Cs2SiBrI5 (I4mm) / MACE-MPA-0 (machine-learned potential) / lowest optical phonon at the zone centre (negative if imaginary): 13.40 cm⁻¹
SnSi4C5 (R3m), +2.25% shear strain between [1-100] and [0001] / DFT (PBE) / mean distance to the nearest neighbour: 1.911 Å / shortest distance from Sn to its first shell of neighbours: 2.059 Å / longest distance from Sn to its first shell of neighbours: 2.215 Å
LaScO3 (P3m1), on the lattice of LaLuO3 / MACE-MPA-0 (machine-learned potential) / elastic constant C11: 142.6 GPa / elastic constant C12: 107.7 GPa / elastic constant C13: 43.11 GPa / elastic constant C33: 80.28 GPa / elastic constant C44: 38.60 GPa
wurtzite BeTe / DFT (PBE) / volume: 22.8 Å³/atom
TiSnPb2O6 (P4/mmm) / DFT (PBEsol) / volume: 13.0 Å³/atom
Pt4SnSe10, two-dimensional (2D) nanosheet / DFT (PBE) / ionization energy: 5.41 eV
In3NPAs (Imm2), [010], [001] shear strain component = +6.75% / PET-MAD-S 1.6+D3(BJ) (machine-learned potential) / energy relative to the unstrained cell: 14.17 meV/atom / shear stress: 2.969 GPa
In2Se2HI (Pmm2), fixed Y2Se2HI cell / PBE+D3(BJ) / density of states within about 0.2 eV of the Fermi level: 0.536 states/eV per atom
cubic TiSrO3 (Pm-3m), uniaxially strained by -0.8% along [111] / PET-OMAD-S (machine-learned potential) / lowest optical phonon at the zone centre (negative if imaginary): -57.12 cm⁻¹
PbSi4C5 (I-4m2) / PBE0 / computed band gap: 2.39 eV
Nb3N2 (R-3m) / SevenNet-l3i5 (machine-learned potential) / elastic constant C44: 73.26 GPa / Poisson's ratio (Hill average): 0.346 / longitudinal speed of sound in a polycrystal: 5.936 km/s / transverse speed of sound in a polycrystal: 2.880 km/s / elastic Debye temperature: 413.0 K
Ga2AlP3 (I-4m2), biaxial ε∥ = +3%, (001) plane / DFT (PBEsol) / strain normal to the (001) plane: -2.900 %
Co3ZrSi7 (R-3c) / DFT (PBE) / net magnetic moment: 0.00 μB/atom
Al2GaInP4 (P3m1), biaxial ε∥ = +1.5%, (0001) plane / GW (G₀W₀@PBE) / computed smallest direct gap: 1.738 eV
W3TaSe6Te2 (Pm) / DFT (PBE) (remark: doubtful: it includes the strain energy of another functional's geometry) / formation energy: -0.44 eV/atom
SnGe2SiS5 (Cm) / DFT (PBE) / mean distance from the Sn site to its 6 nearest neighbours: 2.868 Å